Computed values

Within rMS-RPBEl, a neutral In vacancy in Au3In4 [I-43d] (28-atom cell, Au-rich) (remark: doubtful: it includes the strain energy of another functional's geometry) is found to have a defect formation energy of 0.41 eV.

Ti2VAu [P42/mmc] was studied in r²SCAN, where its density of states within about 0.4 eV of the Fermi level equals 0.955 states/eV per atom.

The (001) surface plane of barium silicide BaSi₂ [P4₃32] (15.0 Å film) was studied in sX-LDA (remark: doubtful: the k-mesh, or the interpolation on it, may be too coarse), where its work function equals 3.30 eV.

Within optPBE-vdW, the Ru-Pt compound Ru₅Pt [P-62m] is found to have a density of states within about 0.4 eV of the Fermi level of 0.959 states/eV per atom.

Within HSE, the (10-10) surface of NiGaF6 [R-3] (7.1 Å film) (remark: doubtful: this k-mesh is coarse for a metal) is found to have an ionization energy of 11.13 eV.

Si replacing Sn in chalcopyrite MgSnSb₂ (1 in 10) was studied in r²SCAN, where its computed widest gap near the Fermi level equals 0.816 eV and its computed gap between filled and empty levels equals 0.816 eV.

As1 Cr1 Se1 [P2₁3] was studied in HSE, where its lattice constant a equals 6.117 Å.

Within EAM (force field), the Fe-Co-Ni-Pd compound Fe₅Co₃NiPd [Cm] is found to have a bulk modulus of 175 GPa.